A surface Zr atom (bonded to 6 O, and to N of the adsorbate; 0.9 Å below the adsorbate-free surface's top heavy atom) beside intact adsorbed trisilylamine on bare, unpassivated (-111) surface of the monoclinic polymorph of ZrO2 (adsorbed at an areal density of 0.75/nm²) was studied in PBEsol ΔSCF on r²SCAN+rVV10 geometries (remark: its lab check passed, but had no case like this; at best metastable, as a reacted form is lower; less sure for a transition metal in a compound), where its Zr 3d5/2 relative binding energy (substrate line set to zero) equals -0.09 eV.